Computed values

When HI on fluorinated monoclinic HfO$_2$(-111) with 18.3 F/nm² (undissociated, 0.76 molecules/nm²) is calculated with HSE06-D3//r2SCAN+rVV10 (remark: not checked against measurements; the surface is metastable, as it has a lower form; a bond of the surface opens), the E$_{ad}$ (negative values indicate attraction to the surface) is -0.50 eV.
We ran LAK on r2SCAN geometries on an In atom (neighbours O at 2.08, 2.10, 2.11 and 2.38 Å; nearest metal Ga at 3.04 Å; 1.92 Å from the defect) at an O vacancy (charge +1; the missing O was bonded to 1 In and 1 Ga; nearest metals Ga at 1.9 Å, In at 1.9 Å, In at 3.2 Å, Zn at 3.5 Å and Zn at 3.9 Å) in low-density a-InGaZnO$_4$ model with ρ = 4.75 g·cm⁻³ (remark: a learned potential made the glass; this form is never the stable one in HSE06) and found that its spin-up minus spin-down s-electron count in the atomic PAW sphere is 0.054 electrons, its p contribution to the atom's net spin in its projector augmented-wave (PAW) sphere is 0.071 electrons and its d-orbital spin population in the atom's PAW sphere is 0.005 electrons.
When SiH4 adsorbed on Si-terminated tetragonal WSi2(112) is calculated with detailed balance with unit sticking on r2SCAN+rVV10//rev-vdW-DF2 (remark: the same calculation in rev-vdW-DF2 missed its lab check on binding energies), the base-10 logarithm of the desorption rate constant in s⁻¹ at 200 °C is 11.5, the base-10 logarithm of the desorption rate constant in s⁻¹ at 300 °C is 11.7 and the base-10 logarithm of the desorption rate constant in s⁻¹ at 400 °C is 11.8.
We ran PBEsol ΔSCF on r2SCAN+rVV10 geometries on a surface Ga atom (bonded to 3 N, and to O of the adsorbate; 0.1 Å above the adsorbate-free surface's top heavy atom) beside reacted MeOH (split into CH3O (on Ga) and H (on N)) on bare GaN(10-10) (coverage 1.01 per nm²) (remark: its lab check passed, but had no case like this; its calibration, in a metal, may not carry over; other products may be lower) and found that its Ga 2p3/2 binding energy (referenced to the vacuum level of the adsorbate-free surface, calibrated to one measured line) is 1121.60 eV.
We ran PBE0-D3(BJ) on gaseous SeH(OSiMe3) and found that its μ is 1.34 D, its ε$_{HOMO}$ is -6.54 eV, its calculated HOMO-LUMO energy gap is 5.40 eV, its E$_{ZPE}$ is 322.2 kJ mol⁻¹, its S°_298 is 425 J/(mol K) and its calculated harmonic wavenumber of the strongest IR absorption band is 861 1/cm.
We ran PBE0-D3(BJ)//ωB97X-D3(BJ) on the gas-phase dissociative ionization e⁻ + HfCl2(OiPr) → HfCl(OiPr)⁺ + Cl + 2 e⁻ (remark: not checked against measurements) and found that its thermodynamic threshold energy at 0 K is 11.75 eV.
We ran PBEsol ΔSCF on HSE06 geometries on an O atom (bonded to 2 Si at 1.60 to 1.66 Å with an angle of 158°; 3.2 Å from the defect's centre; 0.7 Å into the amorphous SiO2 from the interface) at a Si dangling bond (backed by three Si, a centre of the Pb family) (charge -1; 0.4 Å into the Si from the interface) in a stack of nitrided SiO$_2$ on (110) silicon (remark: atoms' shifts narrowly missed their lab check; one small model of the interface) and found that its ΔE$_B$(O 1s) relative to the same atom in the defect-free system is -0.49 eV, its initial-state component of the O 1s CLS vs. the same atom in the defect-free cell is -0.49 eV and its final-state (screening) contribution to the O 1s binding energy shift relative to the same atom in the defect-free structure is 0.00 eV.
We ran r2SCAN+rVV10 on an adsorbed F atom on Si(100)-2×1 with each dimer capped by one OH and one H and all OH groups along one side of the row (coverage of 0.85 nm⁻²) (remark: not checked against measurements; a bond of the surface opens) and found that its E$_{ad}$ (negative values indicate attraction to the surface) is -4.02 eV and its E$_{ads}$ (vs. ½ F$_2$) is -3.16 eV.
When the reaction TaCp(CO)4* → Ta(CO)4* + (Cp)* on Al-terminated Al3Ta(110) is calculated with harmonic transition-state theory on optB88-vdW//rev-vdW-DF2 (remark: the same calculation in rev-vdW-DF2 missed its lab check on barriers), the log10 of the forward rate coefficient in s⁻¹ at 200 °C is 7.3, the log10 of the forward rate coefficient in s⁻¹ at 300 °C is 8.3, the log10 of the forward rate coefficient in s⁻¹ at 400 °C is 9.1, the base-10 logarithm of the per-site reverse rate constant in s⁻¹ at 300 °C and unit coverages is -2.0 and the log10 of the reaction probability per gas-surface collision at 300 °C is -2.6.
We ran HSE06-D3(BJ)//r2SCAN+rVV10 on the etch step (*O)3SiF + HF(g) + HF(g) → (*O)2SiF2 + *OH + HF(g) (HF breaking the Si-O back bond, with a second HF as the proton's relay) on a-SiO$_2$ (1.4 free OH nm⁻²) (central Si with r(Si–F) = 1.58 Å and r(Si–O) = 1.63, 1.63, 1.65 Å before reaction, scissile bond 1.65 Å, A$_{cell}$ = 1.45 nm²) (remark: not checked against measurements; a lower adsorbed state, with the proton already passed, may exist; one patch of a glass that a learned potential made; one site of one small amorphous model; the surface is metastable, as it has a lower form) and found that its E$_{coads}$ (both molecules before reaction, negative when bound) is -0.70 eV.
When the $\mathrm{P_{Si}}$ defect in β-Si$_3$N$_4$ in P6$_3$/m (charge -2, spin 1/2, about C1 symmetry, nucleus: N with 2 Si at 1.73 Å and 1 P at 1.76 Å, 1.76 Å from the atom with the most spin) is calculated with DFT-HSE06 (remark: this charge is never the stable one), the ¹⁴N Fermi contact hyperfine constant is 1.05 MHz, the dipolar hyperfine coupling T of ¹⁴N (A∥ = A$_{iso}$ + 2T) is 2.60 MHz, the quadrupolar coupling constant C$_Q$ for nitrogen-14 is -2.95 MHz, the asymmetry of the EFG tensor is 0.50, the Voronoi spin population of the atom is 0.057 electrons and the site-projected net spin of s character (PAW sphere) is 0.001 electrons.
When the gas-phase dissociative electron attachment e⁻ + GeMe3(dmae) → GeMe3 + dmae⁻ (dmae: 2-dimethylaminoethoxo) is calculated with ωB97M-V//ωB97X-D3(BJ) (remark: not checked against measurements), the thermodynamic threshold energy at 0 K is 2.28 eV.
When an O atom (bonded to 3 In; 2.86 Å from the defect) at an O vacancy holding two H (charge 0; as two H on metals; the missing O was bonded to 3 In; nearest metals In at 2.0 Å, In at 2.1 Å, In at 2.3 Å, In at 2.8 Å and In at 3.3 Å) in amorphous InZnO_x (In/Zn = 5/1) is calculated with HSE06 on r2SCAN geometries (remark: such values missed their lab check; a learned potential made the glass), the ¹⁷O QCC (C_Q) is 5.94 MHz.
We ran ωB97X-D3(BJ) on gaseous AlH(OMe)⁻ (singlet, anion of: hydrido(methoxo)aluminium) and found that its energy of zero-point vibrations is 1.253 eV, its ω$_{min}$ (harmonic) is 123 1/cm and its highest harmonic frequency is 3006 1/cm.
When a C atom (in C4H12N2Ti; bonded to 3 H and N; one of 4 alike) of the adsorbed product of the step O-H* + O-Ti(NMe2)3* → (O)2Ti(NMe2)2* + HNMe2 (earlier: Ti(NMe2)4 binds at O-H and loses NMe2 as HNMe2) on hydroxylated anatase TiO$_2$(001) surface (4.7 terminal OH/nm²) (surface coverage 0.78 nm⁻²) is calculated with r2SCAN on r2SCAN+rVV10 geometries (remark: the real surface's full reconstruction is left out; the product may have lower forms), the initial-state Bader charge of C (no core hole) is 0.47 e, the Bader charge on core-ionised C, counting the hole's positive charge is -0.75 e, the ΔN$_{Bader}$ of the adsorbate (core-hole state minus ground state, overestimates charge transfer) is 0.21 and the spread of the C 1s initial-state shifts across like atoms (highest minus lowest) is 0.20 eV.
When gaseous AlMe2(SiH3)⁺ (doublet, cation of: dimethyl(silyl)aluminium) is calculated with ωB97X-D3(BJ), the Al–C interatomic distance (central atom to ligand) is 1.921 Å, the Al–Si interatomic distance is 2.759 Å, the C–Al–C angle is 151 °, the smallest C–Al–Si bond angle is 104 ° and the ∠(C–Al–Si)_max is 105 °.
When AlN in the flat-layer P6_3/mmc-type hexagonal structure (planarity imposed), 41.7% of cation sites occupied by Sc (0 GPa, Al$_{28}$Sc$_{20}$N$_{48}$ quasirandom supercell, single configuration) is calculated with r2SCAN+rVV10, the V/N$_{cation}$ is 22.41 Å³ and the axial ratio is 1.244.
When the band of the symmetric O-H stretch of hydrogen-bonded OH2 bonded to Zn (4 modes per cell) on hydroxyl-terminated wurtzite-type ZnO(10-10) with 3.0 terminal and 3.0 bridged OH per nm² plus 3.0 coadsorbed H$_2$O per nm² (lateral cell size 1.3 nm²) is calculated with rev-vdW-DF2 (remark: not checked against measurements), the integrated IR absorption intensity per cell, polarised along the surface normal is 80 km/mol.
We ran RPBE + defect scattering theory on the $\mathrm{Ag_{Si}}$ defect in CoSi in P2$_1$3 (remark: not checked against measurements; only the initial slope, as a whole at.% may add far less; may not be converged with the cell's size; it's magnetic in only some functionals) and found that its dρ_0/dc (c → 0) is 576 μΩ cm per at.%.
We ran DFT-r2SCAN on an added oxygen atom in amorphous Ta$_2$N (mean over cells, most stable site half filled in equilibrium with ideal triplet O2 gas) (remark: not checked against measurements; the glass itself settled at a site, which makes this unsure; a most stable site has a host atom moved to another place, and a lower one may have been missed; a learned potential made the glass) and found that its gas pressure at 25 °C as log₁₀(p/bar) is -133.5, its gas pressure at 100 °C as log₁₀(p/bar) is -104.8 and its gas pressure at 400 °C as log₁₀(p/bar) is -54.0.
We ran r2SCAN+SOC + Boltzmann transport with a constant relaxation time on LuNiBC in P4/nmm (r2SCAN lattice parameters and atomic positions) (remark: the same calculation in r2SCAN missed its lab check on Hall coefficients for a constant mean free path; a component's sign depends on the scattering that is assumed) and found that its weak-field ordinary Hall coefficient at 295 K with the magnetic field along the a axis is -6.78 ×10⁻¹⁰ m³/C, its low-field ordinary Hall coefficient R$_H$ at 295 K for B ∥ c is -0.957 ×10⁻¹⁰ m³/C and its ordinary ⟨R$_H$⟩ (295 K, B → 0, orientation average) is -4.84 ×10⁻¹⁰ m³/C.
When surface decomposition of SiF$_3$* to SiF$_2$* + F* on the Si termination of NiSi$_2$(111) is calculated with harmonic transition-state theory on RPBE//rev-vdW-DF2, the log10 of the forward rate coefficient in s⁻¹ at 200 °C is -0.2, the log10 of the forward rate coefficient in s⁻¹ at 300 °C is 2.0, the log10 of the forward rate coefficient in s⁻¹ at 400 °C is 3.5 and the base-10 logarithm of the per-site reverse rate constant in s⁻¹ at 300 °C and unit coverages is 4.9.
When the surface reaction CH$_3$NH$_2$(ads) → CH$_3$(ads) + NH$_2$(ads) on Mo/N-terminated β-Mo$_2$N(001) is calculated with r2SCAN+rVV10//rev-vdW-DF2 (remark: the same calculation in rev-vdW-DF2 missed its lab check), the reaction barrier measured from the adsorbed reactant is 2.25 eV and the apparent activation energy relative to the gas-phase reactant is 0.68 eV.
We ran optB88-vdW//rev-vdW-DF2 on the reaction Pt(CH3)2(Cp)* → Pt(CH3)2* + (Cp)* on Si-terminated PtSi(011) (axes b < a < c) (remark: the same calculation in rev-vdW-DF2 missed its lab check; the barrier may be far too high, as the path may not begin at the reactant's lowest pose) and found that its reaction barrier measured from the adsorbed reactant is 0.32 eV.